Calculated properties

Formula; Symmetry; Theory; Result
Ba-Pd-Zn-Al compound BaPdZnAl; R3m; DFT (r2SCAN); "avg. Bader charge (Ba) 1.18 e; avg. Bader charge (Pd) -1.87 e; avg. Bader charge (Zn) -0.32 e; avg. Bader charge (Al) 1.01 e"
thallium holmium telluride (TlHoTe2); R-3m; r2SCAN+rVV10; "avg. Bader charge (Tl) 0.50 e; avg. Bader charge (Ho) 1.77 e; avg. Bader charge (Te) -1.14 e"
Y-Mg-Pd-Ga compound Y3Mg3Pd2Ga; P-62m; DFT (r2SCAN); "avg. Bader charge (Y) 1.56 e; avg. Bader charge (Mg) 1.33 e; avg. Bader charge (Pd) -2.80 e; avg. Bader charge (Ga) -3.08 e"
calcium rhodium arsenide (CaRhAs); I4_1md; DFT (r2SCAN); "avg. Bader charge (Ca) 1.44 e; avg. Bader charge (Rh) -0.77 e; avg. Bader charge (As) -0.67 e"
zirconium iron copper germanide (Zr3Fe3CuGe2); P-62m; DFT (r2SCAN); "avg. Bader charge (Zr) 1.49 e; avg. Bader charge (Fe) -0.13 e; avg. Bader charge (Cu) -0.94 e; avg. Bader charge (Ge) -1.57 e"
sodium thallium uranium chloride (NaTl2UCl6); C2/m; r2SCAN+U; "avg. Bader charge (Na) 0.89 e; avg. Bader charge (Tl) 0.78 e; avg. Bader charge (U) 2.13 e; avg. Bader charge (Cl) -0.76 e"
Ti4MoGe3; I4/mcm; DFT (r2SCAN); "avg. Bader charge (Ti) 1.15 e; avg. Bader charge (Mo) -0.08 e; avg. Bader charge (Ge) -1.51 e"
Sr-Mg-Bi compound SrMgBi2; P4/nmm; r2SCAN+rVV10; "avg. Bader charge (Sr) 1.39 e; avg. Bader charge (Mg) 1.50 e; avg. Bader charge (Bi) -1.45 e"
C7H8O3; P2_1/c; r2SCAN+rVV10; "avg. Bader charge (C) 0.34 e; avg. Bader charge (H) 0.15 e; avg. Bader charge (O) -1.18 e"
copper hafnium sulfide (Cu4HfS4); I-42m; DFT (r2SCAN); "avg. Bader charge (Cu) 0.47 e; avg. Bader charge (Hf) 1.90 e; avg. Bader charge (S) -0.95 e"
gadolinium platinum aluminum silicide (GdPt2AlSi); P4/nmm; DFT (r2SCAN); "avg. Bader charge (Gd) 1.70 e; avg. Bader charge (Pt) -2.24 e; avg. Bader charge (Al) 1.86 e; avg. Bader charge (Si) 0.92 e"
strontium calcium uranium arsenide (Sr2CaUAs4); P2/m; r2SCAN+rVV10; "avg. Bader charge (Sr) 1.42 e; avg. Bader charge (Ca) 1.42 e; avg. Bader charge (U) 1.73 e; avg. Bader charge (As) -1.50 e"
Lu2SnAt2; R-3m; r2SCAN+rVV10; "avg. Bader charge (Lu) 1.67 e; avg. Bader charge (Sn) -2.00 e; avg. Bader charge (At) -0.67 e"
C16H12Cl3NO4; P1; r2SCAN+rVV10; "avg. Bader charge (C) 0.16 e; avg. Bader charge (H) 0.10 e; avg. Bader charge (O) -0.84 e; avg. Bader charge (N) 0.37 e; avg. Bader charge (Cl) -0.27 e"
Cr-Mn-Cu-Au compound CrMnCuAu; I-4m2; DFT (r2SCAN); "avg. Bader charge (Cr) 0.71 e; avg. Bader charge (Mn) 0.62 e; avg. Bader charge (Cu) -0.17 e; avg. Bader charge (Au) -1.15 e"
P2O3; P2_1/c; r2SCAN+rVV10; "avg. Bader charge (P) 2.34 e; avg. Bader charge (O) -1.56 e"
La-Mg-Rh compound La2MgRh2; P4/mbm; DFT (r2SCAN); "avg. Bader charge (La) 1.29 e; avg. Bader charge (Mg) 1.05 e; avg. Bader charge (Rh) -1.81 e"
Ti2V3Al3; Pmmm; DFT (r2SCAN); "avg. Bader charge (Ti) 0.90 e; avg. Bader charge (V) -0.04 e; avg. Bader charge (Al) -0.57 e"
La-Au-Zn compound LaAu7Zn5; Imm2; DFT (r2SCAN); "avg. Bader charge (La) 1.71 e; avg. Bader charge (Au) -0.56 e; avg. Bader charge (Zn) 0.44 e"
SrSO4; Pnma; DFT (r2SCAN); "avg. Bader charge (Sr) 1.72 e; avg. Bader charge (S) 4.07 e; avg. Bader charge (O) -1.45 e"
Cs5AsS4Br2; Amm2; r2SCAN+rVV10; "avg. Bader charge (Cs) 0.82 e; avg. Bader charge (As) 1.24 e; avg. Bader charge (S) -0.92 e; avg. Bader charge (Br) -0.83 e"
iridium telluride (IrTe3); P2_1/c; r2SCAN+rVV10; "avg. Bader charge (Ir) -0.38 e; avg. Bader charge (Te) 0.13 e"
MgZrNi2Sb2; I-42d; DFT (r2SCAN); "avg. Bader charge (Mg) 1.62 e; avg. Bader charge (Zr) 1.56 e; avg. Bader charge (Ni) -0.88 e; avg. Bader charge (Sb) -0.71 e"
La-In compound La8In; C2/m; DFT (r2SCAN); "avg. Bader charge (La) 0.20 e; avg. Bader charge (In) -1.59 e"
Nb-V-Pd compound NbVPd; P-1; DFT (r2SCAN); "avg. Bader charge (Nb) 0.41 e; avg. Bader charge (V) 0.41 e; avg. Bader charge (Pd) -0.82 e"
Ho4RhIn; F-43m; DFT (r2SCAN); "avg. Bader charge (Ho) 1.01 e; avg. Bader charge (Rh) -2.46 e; avg. Bader charge (In) -1.53 e"
CaTiSb(PO4)3; R3c; DFT (r2SCAN); "avg. Bader charge (Ca) 1.69 e; avg. Bader charge (Ti) 2.44 e; avg. Bader charge (Sb) 2.12 e; avg. Bader charge (P) 3.89 e; avg. Bader charge (O) -1.49 e"
copper gallium fluoride (CuGaF5); Immm; r2SCAN+U; "avg. Bader charge (Cu) 1.50 e; avg. Bader charge (Ga) 2.25 e; avg. Bader charge (F) -0.75 e"
zirconium zinc nitride (Zr4Zn2N); Fd-3m; DFT (r2SCAN); "avg. Bader charge (Zr) 1.12 e; avg. Bader charge (Zn) -1.28 e; avg. Bader charge (N) -1.91 e"
Li2TeS3; P2_1/c; DFT (r2SCAN); "avg. Bader charge (Li) 0.91 e; avg. Bader charge (Te) 1.24 e; avg. Bader charge (S) -1.02 e"
ZrF4·3H2O; P2_1/c; r2SCAN+rVV10; "avg. Bader charge (Zr) 2.88 e; avg. Bader charge (O) -1.26 e; avg. Bader charge (H) 0.65 e; avg. Bader charge (F) -0.76 e"
ZrTa2Ir2Ga2; R-3m; DFT (r2SCAN); "avg. Bader charge (Zr) 1.41 e; avg. Bader charge (Ta) 1.46 e; avg. Bader charge (Ir) -1.92 e; avg. Bader charge (Ga) -0.25 e"